Simulation summary

compound; symmetry; case; method; cell volume per atom [Å³/atom]
Cd2ZnTe3; P3m1; -0.5% biaxial strain in the (0001) plane; Stillinger-Weber (force field); 32
SrMg2Sn2; I4/mmm; under uniaxial strain of +2.4% in the [110] direction; vdW-DF-cx; 28